| crystal | space group | case | method | remark | lowest optical phonon frequency at Γ (imaginary shown as negative) [cm^-1] |
|---|---|---|---|---|---|
| Hf2ZrSSe5 | P3m1 | +0.8% biaxial strain in the (0001) plane | PBE+D3(BJ) | - | 20.03 |
| BeZn3Hg3S7 | R3m | - | PET-OMat-S (machine-learned potential) | - | 20.99 |
| SnS (tin monosulfide) | #62 | uniaxially strained by -1% along [001] | PBEsol | - | 37.66 |
| Mg2Zn4Se3Te3 | P3m1 | - | MACE-MPA-0+D3(BJ) (machine-learned potential) | - | 22.87 |
| zincite (zinc oxide) | - | +1.5% [11-20] uniaxial strain, lateral dimensions fixed | PBE+D3 | - | 104.5 |
| InGaPAs | #160 | (0001) in-plane biaxial strain of +2.4%, no out-of-plane cell relaxation | PET-MAD-S 1.6 (machine-learned potential) | - | 62.85 |
| ZrPtS2Se2 | - | sheet, +0.75% biaxial strain in its plane | GFN1-xTB (tight binding) | doubtful: this method may have relaxed the cell to another structure than the given one | 53.62 |
| high quartz (silica) | - | (10-10) biaxial strain, ε = +3% | PBEsol | - | 39.23 |
| Na2HCl | #166 | (10-10) in-plane biaxial strain of +1%, no out-of-plane cell relaxation | PBEsol+D3(BJ) | - | 146.1 |
| Zn3S2Se | #156 | at 6 GPa | SevenNet-0 (machine-learned potential) | - | 55.23 |
| V2SiGe | #47 | - | PET-OMAD-S (machine-learned potential) | - | -82.38 |
| In2O (indium suboxide) | #224 | - | PET-MAD-S 1.6 (machine-learned potential) | - | -80.35 |